Relaxed structures from a DFT study of these cases:
- an O vacancy with added N near the interface of SiO2 on GaN(1-100)
- an O vacancy near the interface of SiO2 on GaN(1-100)

They can include metastable forms and reference structures, such as a clean host or a free molecule. Learned potentials proposed many of the starting structures, and made any amorphous part.

A periodic cell (Ga80H4N81O69Si35, charge +2, net moment 1 μB), relaxed in HSE06:
269
Lattice="12.7344 0 0 0 10.3688 0 -0.7418 0.9081 25.2844" pbc="T T T"
N 10.9 4.702 0.43
Ga 10.907 2.729 0.604
N 4.58 4.825 0.644
Ga 1.397 8.047 0.597
N 1.462 10.038 0.609
Ga 1.408 2.795 0.7
N 7.721 4.612 0.718
N 1.401 4.746 0.684
Ga 10.937 7.935 0.653
Ga 7.74 8.011 0.704
N 10.854 9.89 0.657
Ga 4.597 2.87 0.811
Ga 4.553 8.044 0.794
N 4.623 10.001 0.836
Ga 7.733 2.694 0.945
N 7.699 9.976 0.917
Ga 12.521 0.239 1.498
Ga 12.487 5.426 1.473
N 12.513 2.188 1.587
Ga 9.345 5.363 1.551
Ga 2.974 5.478 1.596
N 9.349 7.31 1.635
N 12.556 7.378 1.592
Ga 9.347 0.211 1.726
Ga 2.988 0.276 1.692
N 2.985 2.227 1.698
N 9.404 2.155 1.737
Ga 6.173 5.421 1.659
N 2.921 7.419 1.675
N 6.158 7.363 1.693
Ga 6.148 0.261 1.838
N 6.117 2.2 1.846
Ga 12.512 2.825 3.418
N 2.977 4.811 3.448
N 9.35 4.776 3.434
N 12.508 4.789 3.363
Ga 12.536 8.009 3.421
N 12.529 9.973 3.386
Ga 9.371 2.823 3.524
Ga 2.972 2.854 3.506
N 6.158 4.801 3.509
Ga 2.945 8.025 3.497
Ga 6.16 7.998 3.521
Ga 9.353 7.972 3.464
N 9.353 9.93 3.536
N 2.968 9.982 3.509
Ga 6.153 2.851 3.611
N 6.151 9.948 3.62
Ga 1.357 5.432 4.336
Ga 10.947 5.423 4.343
Ga 10.964 0.226 4.378
Ga 1.355 0.252 4.366
N 1.359 2.209 4.391
N 10.962 2.183 4.423
Ga 4.554 5.444 4.4
Ga 7.772 5.423 4.396
N 1.36 7.382 4.42
N 4.542 7.389 4.434
N 7.765 7.367 4.431
N 10.961 7.372 4.397
Ga 4.543 0.248 4.453
Ga 7.772 0.229 4.451
N 4.541 2.203 4.472
N 7.777 2.19 4.467
Ga 1.365 2.842 6.214
Ga 10.937 2.835 6.233
N 1.37 4.799 6.209
N 10.935 4.792 6.212
Ga 1.374 8.025 6.241
Ga 10.954 8.016 6.225
N 1.371 9.98 6.224
N 10.949 9.97 6.236
Ga 4.559 2.848 6.273
Ga 7.767 2.838 6.277
N 4.569 4.801 6.256
N 7.763 4.792 6.26
Ga 4.553 8.024 6.26
Ga 7.76 8.015 6.253
N 4.551 9.974 6.284
N 7.76 9.967 6.287
Ga 2.963 5.442 7.126
Ga 12.516 5.438 7.128
Ga -0.206 10.613 7.145
Ga 2.953 10.618 7.148
N 2.955 2.204 7.159
N 6.163 2.207 7.193
N 9.357 2.203 7.207
N 12.518 2.199 7.161
Ga 6.167 5.436 7.162
Ga 9.361 5.431 7.157
N -0.198 7.388 7.209
N 2.957 7.393 7.21
N 6.151 7.385 7.184
N 9.367 7.381 7.169
Ga 6.155 10.616 7.158
Ga 9.361 10.614 7.153
Ga -0.234 2.849 8.961
Ga 2.97 2.849 8.959
Ga 9.335 2.849 9.029
Ga 6.168 2.855 9.005
N -0.223 4.805 8.995
N 2.974 4.807 8.986
N 6.172 4.809 9.038
N 9.363 4.798 9.029
Ga -0.191 8.034 9.037
Ga 2.97 8.041 9.04
Ga 6.153 8.03 9.002
Ga 9.366 8.031 8.98
N -0.205 9.981 9.003
N 2.968 9.985 8.998
N 6.149 9.98 8.996
N 9.347 9.989 9.003
Ga 1.374 5.485 9.835
N 1.365 2.188 9.851
N 4.562 2.211 9.908
Ga 7.782 5.432 9.949
Ga 4.565 5.452 9.893
N 7.768 7.383 9.883
Ga 1.388 10.593 9.907
Ga 4.562 10.613 9.895
Ga 7.734 10.644 9.881
Ga 10.937 10.63 9.89
N 7.734 2.234 9.992
N 10.937 2.224 9.963
Ga 10.938 5.429 9.953
N 4.552 7.397 9.998
N 10.953 7.378 9.961
N 1.403 7.42 10.072
Ga 1.35 2.885 11.584
Ga 4.56 2.857 11.695
N 1.37 4.858 11.661
Ga 7.777 8.072 11.654
N 4.553 9.987 11.728
N 7.71 10.019 11.696
N 10.931 9.977 11.716
Ga 7.705 2.867 11.84
Ga 10.914 2.863 11.782
N 4.549 4.815 11.781
N 7.813 4.808 11.826
Ga 10.927 8.033 11.758
Ga 4.606 8.054 11.828
N 1.413 9.96 11.768
N 10.951 4.811 11.874
Ga 1.404 8.043 11.963
N 2.909 2.271 12.527
Ga 2.946 5.496 12.537
N -0.167 2.15 12.628
N 6.254 7.377 12.625
Ga -0.214 10.515 12.635
Ga 9.315 10.613 12.598
N 9.33 2.177 12.669
Ga 6.191 5.435 12.68
Ga -0.174 5.468 12.678
N 9.32 7.453 12.672
Ga 2.995 10.601 12.692
Ga 6.139 10.583 12.706
N 6.053 2.195 12.814
Ga 9.357 5.477 12.862
N -0.238 7.385 12.895
N 3.088 7.359 13.09
H 9.367 2.442 13.653
Si 2.753 2.676 14.171
N 0.631 4.274 14.156
O 1.979 4.294 14.173
O 6.186 4.501 14.239
O 6.067 9.567 14.218
O 9.148 9.819 14.198
H 3.112 10.465 14.215
Si 0.097 2.531 14.272
Si 6.368 8.003 14.277
Si 9.214 8.228 14.273
O -0.231 9.684 14.262
Si 5.754 2.982 14.389
Si 12.15 8.14 14.509
O 9.671 5.105 14.63
O 1.495 1.928 14.837
O 4.149 2.943 14.815
O 5.203 7.095 14.941
Si 3.619 7.447 14.872
O 7.828 7.635 14.896
O 10.615 7.827 14.947
O 11.527 2.194 15.073
O 6.353 2.143 15.595
O 2.865 6.304 15.735
O 0.19 7.404 15.703
O 3.576 8.868 15.653
O 8.199 3.722 16.239
Si 9.448 4.72 16.187
Si 11.394 2.454 16.693
O 10.733 3.9 16.762
Si 7.243 2.609 16.863
O 10.613 1.199 17.286
O 8.014 1.266 17.251
O 0.154 2.527 17.27
O 9.249 5.844 17.322
Si 0.026 7.482 17.341
Si 3.809 9.085 17.278
Si 2.737 6.302 17.389
O 2.669 10.178 17.628
O 0.276 9.036 17.69
O 1.19 6.465 17.818
O 3.583 7.589 17.871
O 3.322 4.96 18.037
O 11.368 7.073 17.996
O 5.198 9.568 17.96
O 6.463 3.189 18.138
Si 9.28 1.054 18.2
Si 1.374 9.841 18.548
Si 9.996 6.48 18.622
O 9.188 9.976 18.818
Si 0.467 2.359 18.865
O 0.761 0.81 19.167
O 1.708 3.264 19.208
O 8.918 7.514 19.198
O 9.355 2.229 19.309
Si 3.097 4.014 19.346
O 4.262 2.925 19.435
Si 5.837 2.636 19.533
Si 5.613 9.892 19.529
O 6.073 1.059 19.639
O 11.908 2.87 19.656
O 1.893 8.836 19.669
O 10.405 5.577 19.918
Si 8.561 8.922 19.864
O 6.941 9.056 19.978
Si 10.562 2.377 20.398
O 4.296 9.688 20.47
O 3.032 4.84 20.715
O 6.499 3.327 20.834
O 10.855 0.909 20.949
Si 2.968 8.817 20.868
O 3.527 7.346 21.06
O 8.176 5.319 21.186
O 5.482 5.69 21.214
Si 9.773 5.072 21.337
O 9.388 9.115 21.254
O 10.116 3.492 21.461
Si 3.908 5.89 21.547
Si 6.729 4.734 21.595
O 12.053 9.015 21.771
Si 10.696 9.92 21.808
O 2.053 9.236 22.112
O 10.356 5.753 22.717
Si 0.578 9.331 22.782
O 3.503 5.736 23.117
O 0.305 10.91 23.118
O 6.736 4.67 23.212
O 10.53 10.436 23.32
O 8.213 11.035 23.842
O 2.626 0.893 23.863
O 5.427 11.06 23.901
O 8.284 6.614 23.969
Si 9.889 6.462 24.112
O 5.632 6.805 24.135
O 0.569 8.462 24.138
Si 9.742 1.039 24.3
Si 1.096 1.302 24.271
Si 6.915 5.862 24.275
O 10.083 2.601 24.38
O 0.796 2.864 24.383
Si 4.043 6.593 24.371
O 10.462 7.915 24.381
Si 4.032 1.296 24.511
O 3.47 8.067 24.523
H 7.036 8.72 24.475
Si 6.859 1.157 24.557
O 4.083 2.887 24.559
O 6.948 2.726 24.679
H 0.691 5.981 25

A periodic cell (Ga80H4N81O69Si35, charge +2, net moment 1 μB), relaxed in HSE06:
269
Lattice="12.7344 0 0 0 10.3688 0 -0.7418 0.9081 25.2844" pbc="T T T"
N 10.901 4.701 0.431
Ga 10.906 2.728 0.605
N 4.58 4.823 0.642
Ga 1.397 8.047 0.595
N 1.461 10.039 0.608
Ga 1.407 2.795 0.702
N 7.721 4.608 0.715
N 1.399 4.745 0.685
Ga 10.936 7.935 0.656
Ga 7.74 8.008 0.703
N 10.852 9.89 0.662
Ga 4.596 2.868 0.811
Ga 4.553 8.042 0.792
N 4.623 9.999 0.835
Ga 7.732 2.691 0.945
N 7.699 9.974 0.916
Ga 12.52 0.238 1.499
Ga 12.486 5.426 1.473
N 12.512 2.187 1.588
Ga 9.344 5.36 1.55
Ga 2.974 5.477 1.594
N 9.348 7.308 1.635
N 12.557 7.378 1.592
Ga 9.345 0.209 1.727
Ga 2.988 0.274 1.691
N 2.985 2.225 1.697
N 9.403 2.154 1.737
Ga 6.173 5.418 1.657
N 2.921 7.418 1.672
N 6.158 7.36 1.692
Ga 6.148 0.258 1.837
N 6.116 2.197 1.845
Ga 12.509 2.823 3.418
N 2.975 4.808 3.446
N 9.346 4.773 3.434
N 12.505 4.786 3.363
Ga 12.534 8.007 3.421
N 12.527 9.971 3.386
Ga 9.369 2.82 3.524
Ga 2.97 2.851 3.506
N 6.155 4.797 3.507
Ga 2.943 8.021 3.495
Ga 6.158 7.995 3.519
Ga 9.35 7.969 3.465
N 9.35 9.927 3.536
N 2.966 9.979 3.508
Ga 6.151 2.848 3.61
N 6.149 9.944 3.619
Ga 1.355 5.428 4.335
Ga 10.944 5.42 4.342
Ga 1.353 0.249 4.365
Ga 10.961 0.222 4.377
N 1.357 2.205 4.39
N 10.959 2.18 4.422
Ga 4.551 5.44 4.399
Ga 7.767 5.419 4.396
N 1.358 7.379 4.419
N 4.54 7.385 4.433
N 7.762 7.363 4.43
N 10.959 7.369 4.395
Ga 4.541 0.244 4.452
Ga 7.769 0.226 4.451
N 4.539 2.199 4.471
N 7.774 2.186 4.466
Ga 1.362 2.838 6.213
Ga 10.933 2.831 6.232
N 1.366 4.795 6.207
N 10.929 4.788 6.211
Ga 1.371 8.02 6.24
Ga 10.95 8.012 6.224
N 1.367 9.976 6.223
N 10.946 9.965 6.235
Ga 4.556 2.843 6.272
Ga 7.763 2.833 6.277
N 4.564 4.796 6.255
N 7.755 4.787 6.26
Ga 4.549 8.019 6.259
Ga 7.755 8.01 6.253
N 4.548 9.969 6.282
N 7.756 9.962 6.286
Ga 2.959 5.436 7.126
Ga 12.511 5.433 7.124
Ga -0.209 10.609 7.143
Ga 2.95 10.612 7.147
N 2.951 2.198 7.157
N 6.159 2.201 7.191
N 9.354 2.198 7.205
N 12.515 2.195 7.161
Ga 6.159 5.43 7.167
Ga 9.352 5.426 7.153
N -0.202 7.383 7.207
N 2.952 7.387 7.209
N 6.146 7.379 7.183
N 9.363 7.376 7.167
Ga 6.151 10.61 7.156
Ga 9.357 10.609 7.151
Ga -0.236 2.845 8.96
Ga 2.968 2.841 8.956
Ga 6.163 2.849 9.004
Ga 9.331 2.841 9.026
N -0.232 4.802 8.992
N 2.966 4.799 8.985
N 6.157 4.803 9.045
N 9.346 4.791 9.025
Ga -0.195 8.029 9.036
Ga 2.965 8.033 9.039
Ga 6.144 8.021 9.002
Ga 9.357 8.027 8.978
N -0.21 9.976 9
N 2.962 9.978 8.995
N 6.145 9.972 8.993
N 9.344 9.983 9.001
N 1.363 2.181 9.849
Ga 1.373 5.479 9.831
N 4.559 2.203 9.905
Ga 4.547 5.443 9.913
Ga 10.921 5.425 9.931
N 7.762 7.375 9.881
Ga 1.383 10.586 9.903
Ga 4.558 10.605 9.892
Ga 7.73 10.636 9.877
Ga 10.933 10.627 9.887
N 7.732 2.225 9.987
N 10.934 2.22 9.963
Ga 7.767 5.425 9.953
N 4.545 7.388 9.995
N 10.947 7.373 9.96
N 1.396 7.414 10.071
Ga 1.36 2.875 11.584
Ga 4.559 2.854 11.692
N 1.344 4.847 11.654
Ga 7.765 8.059 11.653
N 4.55 9.967 11.72
N 7.709 10.006 11.69
N 10.929 9.982 11.716
Ga 7.705 2.857 11.834
Ga 10.912 2.851 11.784
N 4.514 4.81 11.795
N 7.795 4.8 11.834
Ga 4.592 8.031 11.829
Ga 10.913 8.041 11.753
N 1.403 9.955 11.763
N 10.919 4.801 11.865
Ga 1.414 8.038 11.963
N 2.919 2.241 12.523
N -0.158 2.165 12.633
Ga -0.204 5.496 12.56
Ga 2.907 5.453 12.642
N 6.245 7.36 12.626
Ga -0.215 10.522 12.637
Ga 9.307 10.607 12.597
N 9.33 2.171 12.67
Ga 6.163 5.414 12.688
N 9.313 7.451 12.671
Ga 2.994 10.581 12.681
Ga 6.135 10.566 12.693
N 6.063 2.176 12.793
Ga 9.335 5.476 12.868
N -0.243 7.381 12.89
N 3.078 7.362 13.089
H 9.362 2.437 13.655
N 2.071 4.291 14.116
Si 2.793 2.622 14.184
O 0.713 4.258 14.21
O 6.136 4.468 14.245
O 6.059 9.557 14.21
O 9.143 9.814 14.198
H 3.091 10.434 14.204
Si 0.14 2.562 14.261
Si 6.357 7.993 14.274
Si 9.204 8.223 14.273
O -0.247 9.68 14.258
Si 5.777 2.927 14.381
Si 12.139 8.137 14.508
O 9.657 5.122 14.637
O 1.498 1.907 14.838
O 4.199 2.763 14.849
O 5.189 7.09 14.94
Si 3.606 7.454 14.865
O 7.818 7.63 14.895
O 10.606 7.822 14.946
O 11.559 2.327 15.074
O 6.462 2.106 15.55
O 2.847 6.307 15.727
O 0.187 7.412 15.702
O 3.569 8.87 15.654
Si 9.471 4.741 16.2
O 8.293 3.662 16.264
Si 11.426 2.537 16.703
O 10.801 4 16.79
Si 7.286 2.578 16.857
O 10.611 1.279 17.247
O 8.009 1.225 17.3
O 0.182 2.551 17.288
O 9.213 5.859 17.329
Si 0.017 7.484 17.34
Si 3.806 9.085 17.277
Si 2.725 6.303 17.383
O 2.665 10.178 17.628
O 0.271 9.034 17.703
O 1.18 6.468 17.818
O 3.579 7.585 17.864
O 3.301 4.954 18.018
O 11.353 7.074 17.978
O 5.196 9.57 17.953
O 6.465 3.189 18.093
Si 9.315 1.062 18.2
Si 9.986 6.489 18.619
Si 1.375 9.837 18.554
O 9.282 9.978 18.817
Si 0.481 2.359 18.883
O 0.755 0.805 19.173
O 1.73 3.243 19.246
O 8.919 7.528 19.203
O 9.375 2.232 19.316
Si 3.102 4.029 19.347
O 4.287 2.967 19.439
Si 5.857 2.66 19.507
Si 5.624 9.913 19.515
O 6.07 1.082 19.619
O 11.922 2.878 19.668
O 1.91 8.835 19.672
O 10.408 5.588 19.913
Si 8.591 8.949 19.854
O 6.972 9.102 19.95
Si 10.575 2.39 20.411
O 4.312 9.706 20.463
O 3.026 4.882 20.697
O 6.542 3.346 20.8
Si 2.986 8.835 20.871
O 10.869 0.928 20.974
O 3.561 7.374 21.083
O 8.186 5.347 21.19
O 5.487 5.687 21.209
Si 9.781 5.089 21.336
O 9.397 9.132 21.258
O 10.12 3.509 21.464
Si 3.917 5.904 21.547
Si 6.744 4.743 21.585
O 12.062 9.022 21.769
Si 10.707 9.929 21.817
O 2.064 9.256 22.109
O 10.367 5.765 22.717
Si 0.588 9.339 22.78
O 3.507 5.733 23.114
O 0.308 10.917 23.116
O 6.745 4.666 23.203
O 10.537 10.43 23.334
O 8.216 11.033 23.843
O 2.626 0.896 23.865
O 5.428 11.059 23.901
O 8.287 6.611 23.97
Si 9.892 6.464 24.114
O 5.635 6.798 24.131
O 0.579 8.467 24.133
Si 9.744 1.036 24.304
Si 1.096 1.306 24.272
Si 6.918 5.856 24.271
O 10.084 2.599 24.382
O 0.796 2.867 24.383
Si 4.045 6.59 24.369
O 10.464 7.917 24.386
Si 4.034 1.295 24.512
O 3.475 8.065 24.521
H 7.036 8.717 24.474
Si 6.86 1.155 24.556
O 4.086 2.886 24.559
O 6.949 2.725 24.678
H 0.688 5.979 25.001

A periodic cell (Ga80H4N81O69Si35, charge +1), relaxed in HSE06:
269
Lattice="12.7344 0 0 0 10.3688 0 -0.7418 0.9081 25.2844" pbc="T T T"
N 10.9 4.702 0.428
Ga 10.907 2.729 0.605
N 4.581 4.829 0.647
Ga 1.397 8.05 0.599
N 1.463 10.041 0.61
Ga 1.408 2.797 0.705
N 7.72 4.613 0.716
N 1.401 4.748 0.685
Ga 10.937 7.935 0.653
Ga 7.74 8.013 0.706
N 10.854 9.891 0.657
Ga 4.597 2.873 0.816
Ga 4.553 8.046 0.798
N 4.624 10.004 0.837
Ga 7.734 2.696 0.948
N 7.7 9.979 0.917
Ga 12.521 0.24 1.503
Ga 12.487 5.427 1.476
N 12.513 2.19 1.587
Ga 9.345 5.364 1.553
Ga 2.974 5.48 1.601
N 9.349 7.311 1.634
N 12.556 7.38 1.591
Ga 9.348 0.211 1.728
Ga 2.989 0.278 1.697
N 2.986 2.229 1.698
N 9.405 2.156 1.736
Ga 6.175 5.423 1.663
N 2.921 7.422 1.675
N 6.159 7.365 1.694
Ga 6.149 0.263 1.842
N 6.118 2.202 1.846
Ga 12.511 2.825 3.422
N 2.977 4.812 3.446
N 9.348 4.776 3.432
N 12.508 4.789 3.36
Ga 12.535 8.009 3.424
N 12.529 9.974 3.385
Ga 9.371 2.823 3.526
Ga 2.972 2.855 3.511
N 6.159 4.801 3.508
Ga 2.945 8.025 3.501
Ga 6.161 7.999 3.526
Ga 9.353 7.972 3.468
N 9.352 9.93 3.534
N 2.969 9.982 3.509
Ga 6.154 2.852 3.615
N 6.152 9.948 3.619
Ga 1.356 5.431 4.341
Ga 10.946 5.422 4.347
Ga 10.963 0.225 4.382
Ga 1.355 0.252 4.372
N 1.359 2.208 4.388
N 10.961 2.182 4.42
Ga 4.555 5.444 4.405
Ga 7.771 5.423 4.404
N 1.359 7.382 4.418
N 4.543 7.389 4.432
N 7.765 7.367 4.431
N 10.96 7.372 4.394
Ga 4.543 0.248 4.459
Ga 7.772 0.229 4.457
N 4.542 2.203 4.47
N 7.777 2.19 4.465
Ga 1.365 2.84 6.218
Ga 10.937 2.833 6.237
N 1.369 4.797 6.203
N 10.933 4.789 6.206
Ga 1.373 8.022 6.246
Ga 10.953 8.013 6.23
N 1.37 9.978 6.221
N 10.949 9.967 6.232
Ga 4.559 2.845 6.277
Ga 7.767 2.836 6.282
N 4.57 4.799 6.25
N 7.762 4.791 6.26
Ga 4.552 8.022 6.266
Ga 7.76 8.012 6.261
N 4.551 9.972 6.282
N 7.759 9.965 6.286
Ga 2.964 5.438 7.13
Ga 12.513 5.433 7.133
N 2.955 2.201 7.154
N 6.163 2.203 7.188
N 9.356 2.199 7.201
N 12.518 2.196 7.155
Ga 6.164 5.432 7.172
Ga 9.362 5.426 7.166
N -0.199 7.385 7.203
N 2.957 7.39 7.205
N 6.149 7.381 7.183
N 9.367 7.378 7.167
Ga -0.206 10.61 7.151
Ga 2.952 10.614 7.156
Ga 6.154 10.612 7.165
Ga 9.361 10.61 7.16
Ga -0.232 2.842 8.965
Ga 2.966 2.843 8.963
Ga 6.167 2.849 9.009
Ga 9.338 2.843 9.032
N -0.226 4.799 8.982
N 2.976 4.801 8.973
N 6.166 4.804 9.039
N 9.364 4.793 9.026
Ga -0.19 8.027 9.042
Ga 2.966 8.035 9.047
Ga 6.147 8.021 9.011
Ga 9.37 8.023 8.989
N -0.207 9.975 8.996
N 2.965 9.979 8.995
N 6.147 9.973 8.994
N 9.348 9.981 9
N 1.366 2.178 9.842
Ga 1.374 5.48 9.837
N 4.564 2.201 9.898
Ga 4.552 5.441 9.914
N 7.767 7.374 9.878
Ga 1.383 10.585 9.918
Ga 4.558 10.604 9.904
Ga 7.735 10.635 9.883
Ga 10.94 10.621 9.9
N 7.735 2.224 9.983
N 10.935 2.215 9.952
Ga 7.781 5.422 9.952
Ga 10.946 5.418 9.97
N 4.548 7.389 9.997
N 10.954 7.37 9.958
N 1.4 7.418 10.061
Ga 1.345 2.888 11.587
N 1.368 4.851 11.621
Ga 4.552 2.846 11.693
Ga 7.777 8.058 11.655
N 4.545 9.972 11.728
N 7.711 10.005 11.691
N 10.936 9.963 11.716
Ga 7.708 2.855 11.84
Ga 10.929 2.854 11.783
N 4.535 4.805 11.788
N 7.809 4.797 11.82
Ga 4.585 8.035 11.841
Ga 10.947 8.015 11.767
N 1.401 9.944 11.762
N 10.953 4.803 11.869
Ga 1.395 8.026 11.974
N 2.915 2.248 12.511
N -0.169 2.141 12.606
Ga 2.904 5.435 12.607
N 6.252 7.363 12.62
Ga 9.322 10.597 12.595
N 9.332 2.163 12.658
Ga -0.144 5.399 12.745
Ga 6.18 5.418 12.676
N 9.322 7.439 12.664
Ga -0.212 10.539 12.655
Ga 2.975 10.604 12.699
Ga 6.132 10.569 12.697
N 6.062 2.179 12.798
Ga 9.366 5.461 12.85
N -0.239 7.359 12.894
N 3.086 7.342 13.097
H 9.379 2.428 13.642
Si 2.739 2.771 14.138
O 2.081 4.35 14.122
Si 0.12 2.686 14.229
N 0.574 4.37 14.235
O 6.197 4.48 14.234
O 6.075 9.555 14.212
O 9.15 9.798 14.193
H 3.058 10.376 14.204
Si 6.37 7.989 14.27
Si 9.218 8.206 14.266
O -0.251 9.67 14.259
Si 5.753 2.96 14.373
Si 12.151 8.124 14.498
O 9.643 5.09 14.626
O 1.494 1.99 14.788
O 4.163 2.896 14.789
O 5.203 7.09 14.94
Si 3.619 7.452 14.87
O 7.829 7.62 14.892
O 10.615 7.799 14.943
O 11.551 2.252 15.025
O 6.373 2.127 15.578
O 0.198 7.436 15.716
O 3.597 8.873 15.663
O 2.869 6.333 15.761
Si 9.452 4.714 16.186
O 8.205 3.712 16.269
Si 11.408 2.467 16.637
O 10.734 3.905 16.775
Si 7.237 2.596 16.858
O 10.598 1.214 17.218
O 7.99 1.25 17.274
O 0.144 2.508 17.273
O 9.248 5.848 17.316
Si 0.028 7.501 17.343
Si 3.814 9.096 17.28
Si 2.737 6.327 17.402
O 2.671 10.186 17.636
O 0.264 9.055 17.715
O 1.194 6.498 17.844
O 3.588 7.609 17.898
O 11.37 7.084 18
O 5.201 9.588 17.965
O 6.437 3.178 18.124
O 3.33 4.992 18.063
Si 9.298 1.058 18.167
Si 9.998 6.486 18.608
Si 1.374 9.857 18.554
O 9.232 9.982 18.806
Si 0.463 2.367 18.857
O 0.772 0.826 19.187
O 1.699 3.284 19.195
O 8.92 7.521 19.19
O 9.378 2.228 19.285
Si 3.088 4.026 19.348
O 4.25 2.932 19.444
Si 5.824 2.644 19.527
Si 5.62 9.9 19.531
O 6.061 1.07 19.665
O 11.922 2.883 19.677
O 1.892 8.855 19.682
Si 8.581 8.937 19.845
O 10.399 5.586 19.914
O 6.961 9.079 19.965
Si 10.566 2.386 20.388
O 4.313 9.673 20.483
O 3.024 4.829 20.734
O 6.497 3.347 20.82
Si 2.97 8.822 20.872
O 10.856 0.924 20.96
O 3.503 7.342 21.071
O 8.168 5.34 21.185
O 5.472 5.704 21.221
O 9.398 9.122 21.245
Si 9.765 5.08 21.327
O 10.094 3.497 21.448
Si 6.724 4.747 21.589
Si 3.896 5.889 21.554
O 12.06 9.025 21.77
Si 10.701 9.929 21.805
O 2.062 9.248 22.122
O 10.351 5.753 22.714
Si 0.584 9.339 22.782
O 3.499 5.735 23.127
O 0.306 10.917 23.122
O 6.734 4.673 23.207
O 10.53 10.431 23.322
O 8.213 11.038 23.842
O 2.627 0.901 23.866
O 5.428 11.065 23.902
O 8.282 6.616 23.969
Si 9.887 6.461 24.11
O 5.632 6.806 24.135
O 0.57 8.468 24.137
Si 9.744 1.038 24.3
Si 1.096 1.308 24.275
Si 6.914 5.862 24.274
O 10.085 2.6 24.38
O 0.796 2.869 24.385
Si 4.043 6.595 24.376
O 10.461 7.914 24.381
Si 4.033 1.3 24.515
O 3.473 8.07 24.526
H 7.033 8.724 24.476
Si 6.861 1.16 24.558
O 4.086 2.891 24.562
O 6.95 2.73 24.679
H 0.692 5.983 25.001
